DFT results

TaTi3V4Si4 (I4mm) / MS1 (remark: doubtful: it includes the strain energy of another functional's geometry) / formation energy referenced to the P4/nmm phases of TaVSi and TiVSi: -15.40 meV atom⁻¹
TaTiV2Si2 (P4mm, no. 99) / RPA@r²SCAN / formation energy referenced to the P4/nmm phases of TaVSi and TiVSi: -14.12 meV atom⁻¹